transition-state theory on optB88-vdW//r²SCAN+rVV10 predicts that the reaction NH2* + butanal → N=C4H8* + H2O on amorphous Si3N4 surface with 4.3 NH2 nm⁻² and 4.3 NH nm⁻² (at a gas pressure of 10 Pa, in a 1.16 nm² simulation cell) (remark: r2SCAN+rVV10 missed its lab check on sticking probabilities; its edge-sharing tetrahedra may be unusually reactive; one patch of a glass that a learned potential made; the slab has a lower form; with estimated vibrations) has a log10 of the net rate per site in s⁻¹, ignoring competing reactions (150 °C) of -11.4, a log10 of the net rate per site in s⁻¹, ignoring competing reactions (250 °C) of -9.6, a log10 of the net rate per site in s⁻¹, ignoring competing reactions (350 °C) of -8.3 and a log10 of the net rate per site in s⁻¹, ignoring competing reactions (450 °C) of -7.3.
transition-state theory on rev-vdW-DF2//r²SCAN+rVV10 predicts that the reaction C4H10O3P* + H2 → BuPO3H2 + H* at a full inhibitor layer of butylphosphonic acid (bound by BuPO3H2 + OH* → PC4H10O3* + H2O; 3.4 per nm²) on amorphous SiO2 with 4.1 OH/nm² (at a gas pressure of 10 Pa, in a 1.45 nm² simulation cell) (remark: r2SCAN+rVV10 missed its lab check on layers' densities and losses; one patch of a glass that a learned potential made; the loss may only thin the layer; the slab has a lower form) has a log10 of the net rate per site in s⁻¹, ignoring competing reactions (150 °C) of -15.8, a log10 of the net rate per site in s⁻¹, ignoring competing reactions (250 °C) of -12.6, a log10 of the net rate per site in s⁻¹, ignoring competing reactions (350 °C) of -10.4 and a log10 of the net rate per site in s⁻¹, ignoring competing reactions (450 °C) of -8.9.
transition-state theory on rev-vdW-DF2//r²SCAN+rVV10 gives the reaction O-H* + TiCl4 → O-TiCl3* + HCl on amorphous HfO2 with 6.7 OH/nm² (at a gas pressure of 10 Pa, in a 1.19 nm² simulation cell) (remark: this method missed its lab check on sticking probabilities; includes a surface proton's move; one patch of a glass that a learned potential made; the adsorbed molecule has a nearly broken bond) a log10 of the net rate per site in s⁻¹, ignoring competing reactions (150 °C) of 4.2, a log10 of the net rate per site in s⁻¹, ignoring competing reactions (250 °C) of 4.2, a log10 of the net rate per site in s⁻¹, ignoring competing reactions (350 °C) of 4.2 and a log10 of the net rate per site in s⁻¹, ignoring competing reactions (450 °C) of 4.1.
transition-state theory on rev-vdW-DF2//r²SCAN+rVV10 predicts that the reaction Hf(NEtMe)4 → C12H31HfN4* + H* (by C-H scission; Hf(NEtMe)4 = tetrakis(ethylmethylamido)hafnium) at a full inhibitor layer of 3-hexyne (bound by hexyne → C6H9* + ½ H2; 3.4 per nm²), less one molecule per cell, on bare W(110) (1.48 nm² cell, gas at 10 Pa) (remark: not checked against measurements; assumes that the H is carried off; with estimated vibrations) has a log10 of the net rate per site in s⁻¹, ignoring competing reactions (150 °C) of -5.3, a log10 of the net rate per site in s⁻¹, ignoring competing reactions (250 °C) of -5.7 and a log10 of the net rate per site in s⁻¹, ignoring competing reactions (350 °C) of -5.9.